DFT results

| formula | space group | case | method | d<sub>min</sub>(H–X) in bulk, X = any neighboring atom, charge state +1 [Å] | Löwdin charge of H in the bulk, charge state +1 [e] |
|---|---|---|---|---|---|
| InP | F-43m | H interstitial at the In core of the perfect 60° dislocation, Burgers vector 1/2⟨110⟩, line along ⟨110⟩, glide plane (111), core structure: glide set, with a 5/7 ring and a single period, one defect per 16.7 Å of line | r²SCAN | 1.42 | -0.02 |